When the (0001) surface of pyrophanite (MnTiO<sub>3</sub>) is calculated with r2SCAN+U, the surface energy is 0.9 J/m².

When the TiNbSbO<sub>6</sub>(001) surface (space group P-1) is calculated with r2SCAN (remark: may be polar), the surface energy is 1.4 J/m².

We ran r2SCAN on the Au<sub>8</sub>Sn<sub>3</sub>(010) surface (space group P-1) and found that its surface energy is 0.6 J/m².

We ran r2SCAN on the GdNi<sub>9</sub>In<sub>2</sub>(100) surface (space group P4/mbm) and found that its surface energy is 1.9 J/m².

We ran r2SCAN on the (211) surface of Fe9Co7 (space group Pm-3m) and found that its surface energy is 2.9 J/m².

We ran r2SCAN on the Ca<sub>2</sub>CuO<sub>3</sub>(001) surface (space group Immm) and found that its surface energy is 0.9 J/m².

We ran r2SCAN+rVV10 on the (10-1) surface of K3NaSe2 (space group P21/m) and found that its surface energy is 0.4 J/m².

We ran r2SCAN on the ZrTiAs<sub>2</sub>(20-21) surface (space group P6<sub>3</sub>mc) and found that its surface energy is 1.2 J/m².

We ran r2SCAN+rVV10 on the (100) surface of Li2SiO3 (space group Cmc21) and found that its surface energy is 0.8 J/m².

When the (100) surface of Ni5Se8 (space group F-43m) (no spin) is calculated with r2SCAN+rVV10, the surface energy is 0.5 J/m².

When the Ga<sub>4</sub>SnS<sub>4</sub>(110) surface (space group Pa-3) is calculated with r2SCAN, the surface energy is 0.7 J/m².

We ran r2SCAN on the orthorhombic GdVO<sub>3</sub>(121) surface and found that its surface energy is 1.4 J/m².

We ran r2SCAN on the W<sub>2</sub>Ni<sub>3</sub>Si Laves phase(10-11) surface and found that its surface energy is 3.2 J/m².

When the Ag<sub>4</sub>Cu<sub>4</sub>Al<sub>8</sub>Te<sub>15</sub>Se(121) surface (space group P1) is calculated with r2SCAN, the surface energy is 0.4 J/m².

When the (110) surface of Ba4VN4 (space group P-1) is calculated with r2SCAN (remark: perhaps lowered by a distortion), the surface energy is 0.4 J/m².

We ran r2SCAN+rVV10 on the TlSe-type TlInSe<sub>2</sub>(100) surface and found that its surface energy is 0.3 J/m².